Formula  Space group  Case  Functional  Result
TaTiNbW4Cr  Cm, no. 8  -  PBEsol  DOS within ~0.4 eV of EF 0.868 states/eV per atom; mixing enthalpy with respect to R-3m TaNb2W4Cr and R-3m TaTi2W4Cr -3.038 meV per atom
Ca2PdCuP2 (calcium palladium copper phosphide)  P-6m2, no. 187  neutral interstitial O, 24-atom cell  HISS  DOS within ~0.4 eV of EF 0.157 states/eV per atom
Hf2TaS4Se2  P-3m1, no. 164  -  LDA  DOS within ~0.4 eV of EF 0.276 states/eV per atom
1T-SiTe2  P-3m1  Pb substituting for Si, 1 in 9  r²SCAN+D3(BJ)  DOS within ~0.4 eV of EF 0.407 states/eV per atom
Y6ZnTe2 (yttrium zinc telluride)  P-62m, no. 189  S atom occupying a Te lattice site, 1 in 6  r²SCAN+SOC  DOS within ~0.4 eV of EF 1.150 states/eV per atom
Zr6FeAs2 (zirconium iron arsenide)  P-62m, no. 189  -  LDA  DOS within ~0.4 eV of EF 0.930 states/eV per atom
intermetallic Ca3Ag2Al9  C2/m, no. 12  neutral native Ca interstitial, 28-atom cell  PBEsol  DOS within ~0.4 eV of EF 0.361 states/eV per atom
CaCu2O3  Pmmn  Mg substituting for Ca, 1 in 8  HSE06  DOS within ~0.4 eV of EF 0.182 states/eV per atom
La2AgCu3As4 (lanthanum silver copper arsenide)  P-4m2, no. 115  neutral As-site vacancy (site 1 of 3), 30-atom cell  HSEsol  DOS within ~0.4 eV of EF 0.158 states/eV per atom
intermetallic Mg4NiAu2  R-3m, no. 166  -  r2SCAN  DOS within ~0.4 eV of EF 0.344 states/eV per atom
intermetallic CaGa3Al  I4mm, no. 107  Cd atom occupying an Al lattice site, 1 in 9  r²SCAN+D3(BJ)  DOS within ~0.4 eV of EF 0.226 states/eV per atom
intermetallic FePt4Pd4  I4/mmm, no. 139  -  MS1  DOS within ~0.4 eV of EF 0.981 states/eV per atom; spin polarisation in the vicinity of the Fermi level -7.19 %; largest local magnetic moment (spin contribution) 3.478 μ_B
intermetallic AuCuIn  I4mm, no. 107  -  rMS-RPBEl  DOS within ~0.4 eV of EF 0.310 states/eV per atom
intermetallic Y3HfNi8  R3m, no. 160  neutral Y-site vacancy (next to 3 Hf, 12 Ni and 1 Y), 36-atom cell  HSE03  DOS within ~0.4 eV of EF 0.536 states/eV per atom
In3AlP4  R-3m  -  r²SCAN+SOC  DOS within ~0.4 eV of EF 0.410 states/eV per atom
intermetallic Zr5In2Sn  I4/mcm, no. 140  -  HSE06  DOS within ~0.4 eV of EF 0.837 states/eV per atom
Ta5Te2 (tantalum telluride)  -  2D slab  r2SCAN  DOS within ~0.4 eV of EF 0.633 states/eV per atom
Mn4Al4Si3Ge  I4mm, no. 107  -  PBEsol  DOS within ~0.4 eV of EF 0.541 states/eV per atom; spin polarisation in the vicinity of the Fermi level -43.50 %; largest local magnetic moment (spin contribution) 1.606 μ_B; mixing enthalpy with respect to P4/nmm MnAlGe and P4/nmm MnAlSi 1.142 meV per atom
In3Se4  R-3m  -  BEEF-vdW  DOS within ~0.4 eV of EF 0.232 states/eV per atom
intermetallic TaPd2  Immm, no. 71  -  vdW-DF2  DOS within ~0.4 eV of EF 0.655 states/eV per atom
LuFe2Si2 (lutetium iron silicide)  I4/mmm, no. 139  -  r2SCAN  DOS within ~0.4 eV of EF 0.856 states/eV per atom
6R-tantalum disulfide  R3m, no. 160  Si atom occupying a S lattice site (site 3 of 4), 1 in 16  vdW-DF-C09  DOS within ~0.4 eV of EF 0.554 states/eV per atom
intermetallic Ca4AuGa3  Pmm2, no. 25  neutral Au-on-Ga antisite defect (site 2 of 3), 32-atom cell  PBEsol  DOS within ~0.4 eV of EF 0.673 states/eV per atom
Mg2Sc6CO  Fm-3m, no. 225  -  HSE06  DOS within ~0.4 eV of EF 0.547 states/eV per atom
Au (gold)  Fm-3m, no. 225  Y substitutional, 1 in 27  mBEEF  DOS within ~0.4 eV of EF 0.314 states/eV per atom
intermetallic PdAu7  Fm-3m, no. 225  -  r2SCAN  DOS within ~0.4 eV of EF 0.264 states/eV per atom
Mg5Ga2 (pentamagnesium digallide)  C2/c, no. 15  -  AM05  DOS within ~0.4 eV of EF 0.329 states/eV per atom
monoclinic tungsten diphosphide  -  Sb atom occupying a W lattice site, 1 in 12  optB88-vdW  DOS within ~0.4 eV of EF 0.351 states/eV per atom
Ag4Pd2InSb (silver palladium indium antimonide)  Immm, no. 71  -  PBEsol  DOS within ~0.4 eV of EF 0.369 states/eV per atom; highest zone-center phonon frequency of the computed cell 159.6 cm⁻¹
Ti2Ta2C3 (titanium tantalum carbide)  P-1, no. 2  -  PBEsol  DOS within ~0.4 eV of EF 0.341 states/eV per atom
intermetallic Sc3HfCo4  Pmmm, no. 47  -  WC  DOS within ~0.4 eV of EF 0.570 states/eV per atom; spin polarisation in the vicinity of the Fermi level 17.79 %; largest local magnetic moment (spin contribution) 0.550 μ_B
YAgAl  P31m  neutral Al interstitial, 54-atom cell  HSE12s  DOS within ~0.4 eV of EF 0.448 states/eV per atom